First-principles data

Hf4PdCu (space group P4/mmm), (1 1 0) slab, slab thickness = 4.5 Å
functional: DFT-r2SCAN
surface energy per unit area: 2.0 J m-2

Y2SbTe (space group P4/mmm), (1 1 0) slab, slab thickness = 15.3 Å
functional: DFT-HSE06
remark: doubtful: it includes the strain energy of another functional's geometry
surface energy per unit area: 0.5 J m-2

IrCo4 (space group I4/mmm), (0 0 1) slab, slab thickness = 8.5 Å
functional: DFT-PBEsol
surface energy per unit area: 2.9 J m-2

Zr4AuGa (space group P4/mcc), (1 0 1) slab, slab thickness = 6.3 Å
functional: DFT-r2SCAN
surface energy per unit area: 1.7 J m-2

NbNiGe (space group Pnma), (0 1 0) slab, slab thickness = 3.7 Å
functional: DFT-HSE06
remark: doubtful: it includes the strain energy of another functional's geometry
surface energy per unit area: 2.1 J m-2

Y2Nb2C3 (space group C2/m), (0 0 1) slab, slab thickness = 10.9 Å
functional: r²SCAN+D3(BJ)
surface energy per unit area: 2.0 J m-2

Sc2Hf3N4 (space group P-3m1), (10-10) surface, 11.0 Å film
functional: DFT-r2SCAN
surface energy per unit area: 2.8 J m-2

CaFeSn3 (space group I4mm), (1 0 0) slab, slab thickness = 9.4 Å
functional: MACE-MPA-0 (machine-learned potential)
remark: doubtful: the cells may differ in a second way, such as a distortion that only some of them made, so their differences needn't come from the stated change
surface energy per unit area: 0.6 J m-2